Calculations on RuSe2 (Pnnm, no. 58) with GW (G0W0 from PBEsol) yield a theoretical direct band gap of 1.089 eV.
With GLLB-SC, we obtain for Se5S (P1, no. 1) (ε_[001] = -2%, uniaxial) a theoretical direct band gap of 1.988 eV.